Compound, Symmetry, System, Theory, Result
Sn6Ge5Si, P3m1, -, r²SCAN, DOS near EF (about ±0.4 eV) 0.155 states/eV per atom
YZr4O9, "P1, triclinic", -, r²SCAN, DOS near EF (about ±0.4 eV) 0.298 states/eV per atom
Zn2Si, "Fm-3m, cubic", -, WC, DOS near EF (about ±0.4 eV) 0.268 states/eV per atom
PdAl2, "Fm-3m, cubic", "substitutional Fe on the Pd site (FePd), 1 in 16", optB88-vdW, DOS near EF (about ±0.4 eV) 0.393 states/eV per atom
Ti5As3, "P63/mcm, hexagonal", "neutral Ti vacancy (VTi) (5-fold site), 32-atom cell", r²SCAN, DOS near EF (about ±0.4 eV) 0.742 states/eV per atom
La2Ru5Si4, "Fmmm, orthorhombic", "substitutional Au on the Ru site (AuRu) (site 2 of 3), 20% Au", r²SCAN, DOS near EF (about ±0.4 eV) 0.459 states/eV per atom
La6Ir2CoAu, "R3, rhombohedral", -, mBEEF, DOS near EF (about ±0.4 eV) 0.794 states/eV per atom
Rh4Al3GaGe2, Cm, -, r²SCAN, DOS near EF (about ±0.4 eV) 0.399 states/eV per atom; excess enthalpy over a mechanical mixture of P-3m1 Rh2Ga2Ge and P-3m1 Rh2Al2Ge -3.262 meV atom⁻¹
Ti10Si7, P-31m, "neutral Ti vacancy (site 2 of 3), 34-atom cell", r2SCAN+D3(BJ)-ATM, DOS near EF (about ±0.4 eV) 0.690 states/eV per atom
ordered TiTa0.5Nb0.5C2, "I4/mmm, tetragonal", -, MS1, DOS near EF (about ±0.4 eV) 0.281 states/eV per atom
Pt2Cu13, "P-1, triclinic", -, rev-vdW-DF2, DOS near EF (about ±0.4 eV) 0.324 states/eV per atom
TaPt9Cu2, P4/mmm, -, rev-vdW-DF2, DOS near EF (about ±0.4 eV) 0.878 states/eV per atom